Formula, Symmetry, Theory, Cell volume per atom [Å^3/atom]
Be₂Ti₃O₈, C2/m, r²SCANh, 9.3
Ni₃Au₆O₁₄, P1, r²SCAN+U, 15.9
KFe(SeO₃)₂, P3̄m1, r²SCAN+U, 18.0
LiMg₂AlS₄, I4̄, DFT (r2SCAN), 21.1
LiMn₂Te₃, Imm2, DFT (r2SCAN), 31.0
LuScGe2, Pmmn, DFT (r2SCAN), 20.0
LiGa2Al4SnAs7, P3m1, DFT (r2SCAN), 23.0
ZnGaAl, P3m1, DFT-PBEsol, 15.9